rev-vdW-DF2 run on trigonal NbPt3Se6Te2 [P3m1, no. 156] finished: electronic density of states near the Fermi level (within about 0.4 eV) = 0.463 states/eV per atom
DFT-HSE06 run on orthorhombic Ag2GeTe3 [Cmc21, no. 36], ε_biax = -4.5% in the (100) plane, all other strains zero finished: average distance from each atom to its closest neighbor = 2.589 Å, minimum first-shell distance around Te = 2.522 Å, first-shell Te bond distance (max.) = 2.748 Å
r2SCAN+D3(BJ) run on rhombohedral Sb3Te4 [R-3m, no. 166], pressurized to 4.5 GPa finished: electronic density of states near the Fermi level (within about 0.2 eV) = 0.439 states/eV per atom
SCAN run on cubic TaRuAgAl [F-43m, no. 216] finished: electronic density of states near the Fermi level (within about 0.2 eV) = 0.875 states/eV per atom, mean magnitude of the group velocity on the Fermi surface = 2.720 10⁵ m/s
PET-OMat-S (machine-learned potential) run on tetragonal Pd2AuGa [P42/mmc, no. 131] finished: elastic stiffness constant C11 = 140.3 GPa, elastic stiffness constant C12 = 149.4 GPa, elastic stiffness constant C13 = 119.4 GPa, elastic stiffness constant C33 = 200.5 GPa, elastic stiffness constant C44 = 56.43 GPa
DFT-PBEsol run on hexagonal Fe6GaGe [P-6m2, no. 187] (remark: without LO-TO splitting) finished: highest-frequency Γ mode without LO–TO splitting = 300 cm-1
HSE06+BSE run on C4H5IN2O [P-1], at 2 GPa finished: lowest direct exciton binding energy = 1.374 eV, lowest bright exciton energy = 3.993 eV, 589 nm refractive index with excitonic contributions included = 1.996
r2SCAN-L run on tetragonal HfTiRhAu3 [P4mm, no. 99] finished: electronic density of states near the Fermi level (within about 0.2 eV) = 0.733 states/eV per atom
HSEsol run on monoclinic Co2CuAl4 [C2/m, no. 12] finished: calculated band-gap energy = 0.00 eV
vdW-DF-cx run on Bi4SSe3Te2 [R3m] finished: hole effective mass (harmonic mean over directions) = 0.485 m0
PET-OMat-S (machine-learned potential) run on tetragonal Cr8Al [I4/mmm, no. 139] finished: G_Hill = 102.7 GPa, VRH-averaged elastic modulus E = 258.2 GPa, elastic stiffness constant C11 = 330.8 GPa, elastic stiffness constant C12 = 106.0 GPa, elastic stiffness constant C13 = 89.87 GPa, elastic stiffness constant C33 = 359.9 GPa
DFT-r2SCAN run on orthorhombic Nb9Cu [Cmmm, no. 65] finished: mass per unit volume = 8.587 g cm⁻³, average distance from each atom to its closest neighbor = 2.745 Å, cell parameter a = 3.365 Å, b-axis lattice constant = 4.401 Å, cell length c = 23.49 Å, average nearest-neighbor distance at the 14-coordinate Nb site = 3.030 Å